{"compound": "an O vacancy near the interface of amorphous SiO2 on monolayer MoS2", "system": "8.0 Å into the amorphous SiO2 from interface 1, total charge 0, reaction: Si-Si + H2O → Si-OH + H-Si", "method": "HSE06+D3(BJ) + transition-state theory with a kT/h prefactor", "remark": "one path at one site in one model; may include a change elsewhere in the stack; not checked against measurements", "log10 k_f (k_f in s⁻¹, ZPE-corrected) at 125 °C": 2.0, "log10 k_f (k_f in s⁻¹, ZPE-corrected) at 400 °C": 6.7, "log10 k_−1 (k_−1 in s⁻¹, reverse step, ZPE-corrected) at 125 °C": -24.7, "log10 k_−1 (k_−1 in s⁻¹, reverse step, ZPE-corrected) at 400 °C": -9.1}
{"compound": "Si DB backed by three O atoms near the Si₀.₇₅Ge₀.₂₅(001)/SiO₂ interface, Si₀.₇₅Ge₀.₂₅ strained to Si", "system": "3.6 Å into the amorphous SiO2 from interface 2, total charge 0, reaction: Si-H + NH3 → Si-NH2 + H2", "method": "HISS + transition-state theory with a kT/h prefactor", "remark": "one path at one site in one model; an end point may not be fully relaxed; the reactants have a lower arrangement; not checked against measurements", "log10 k_f (k_f in s⁻¹, ZPE-corrected) at 125 °C": -4.7, "log10 k_f (k_f in s⁻¹, ZPE-corrected) at 400 °C": 2.7}
{"compound": "a regular Si-O bond near the interface of SiO2 on the polar faces of 4H-SiC (model 3)", "system": "0.2 Å into the amorphous SiO2 from interface 1, the Si face, (0001), of 4H-SiC against SiO2, total charge 0, reaction: Si-O + H2 → Si-H + H-O", "method": "HSE06 + transition-state theory with a kT/h prefactor", "remark": "one path at one site in one model; not checked against measurements", "log10 k_f (k_f in s⁻¹, ZPE-corrected) at 125 °C": -13.1, "log10 k_f (k_f in s⁻¹, ZPE-corrected) at 400 °C": -2.2, "log10 k_−1 (k_−1 in s⁻¹, reverse step, ZPE-corrected) at 125 °C": -9.6, "log10 k_−1 (k_−1 in s⁻¹, reverse step, ZPE-corrected) at 400 °C": -0.1}
{"compound": "O vacancy near the interface of orthorhombic Hf₀.₅Zr₀.₅O₂(100) on amorphous Al₂O₃", "system": "0.8 Å into the orthorhombic Hf0.5Zr0.5O2 from interface 1, total charge +1, reaction: H in the O vacancy → the vacancy + H on a nearby anion", "method": "HSE06 + transition-state theory with a kT/h prefactor", "remark": "one path at one site in one model; a higher saddle may be missing; not checked against measurements", "log10 k_f (k_f in s⁻¹, ZPE-corrected) at 125 °C": -34.8, "log10 k_f (k_f in s⁻¹, ZPE-corrected) at 400 °C": -15.1}
{"compound": "Si dangling bond with one back bond each to Ge, O and Si near the SiO₂/Si₀.₅Ge₀.₅(001) interface (Si₀.₅Ge₀.₅ strained to Si)", "system": "0.7 Å into the Si0.5Ge0.5 from interface 2, total charge 0, reaction: Si-H + HF → Si-F + H2", "method": "HISS + transition-state theory with a kT/h prefactor", "remark": "one path at one site in one model; not checked against measurements", "log10 k_f (k_f in s⁻¹, ZPE-corrected) at 125 °C": -3.7, "log10 k_f (k_f in s⁻¹, ZPE-corrected) at 400 °C": 3.3}
{"compound": "O vacancy close to the Si(110)/SiO₂ interface", "system": "2.6 Å into the amorphous SiO2 from interface 1, total charge 0, reaction: Si-Si + H2 → Si-H + H-Si", "method": "RPBE + transition-state theory with a kT/h prefactor", "remark": "one path at one site in one model; may include a change elsewhere in the stack; not checked against measurements", "log10 k_f (k_f in s⁻¹, ZPE-corrected) at 125 °C": -15.2, "log10 k_f (k_f in s⁻¹, ZPE-corrected) at 400 °C": -3.5, "log10 k_−1 (k_−1 in s⁻¹, reverse step, ZPE-corrected) at 125 °C": -18.2, "log10 k_−1 (k_−1 in s⁻¹, reverse step, ZPE-corrected) at 400 °C": -5.3}
{"compound": "Si DB with Si_2O backbonding near the HfO₂/Si(001) interface", "system": "0.6 Å into the Si from interface 2, the lower (001) face of Si against HfO2, total charge 0, reaction: Si-H + HF → Si-F + H2", "method": "r2SCAN+rVV10 + transition-state theory with a kT/h prefactor", "remark": "one path at one site in one model; not checked against measurements", "log10 k_f (k_f in s⁻¹, ZPE-corrected) at 125 °C": -0.4, "log10 k_f (k_f in s⁻¹, ZPE-corrected) at 400 °C": 5.3, "log10 k_−1 (k_−1 in s⁻¹, reverse step, ZPE-corrected) at 125 °C": -17.3, "log10 k_−1 (k_−1 in s⁻¹, reverse step, ZPE-corrected) at 400 °C": -4.7}
{"compound": "O dangling bond (backed by two Hf) near the interface of amorphous HfO₂ on monolayer MoS₂", "system": "1.2 Å into the amorphous HfO2 from interface 1, total charge 0, reaction: O-H → bare O + H on a nearby anion", "method": "r2SCAN+rVV10 + transition-state theory with a kT/h prefactor", "remark": "one path at one site in one model; not checked against measurements", "log10 k_f (k_f in s⁻¹, ZPE-corrected) at 125 °C": 2.6, "log10 k_f (k_f in s⁻¹, ZPE-corrected) at 400 °C": 7.0}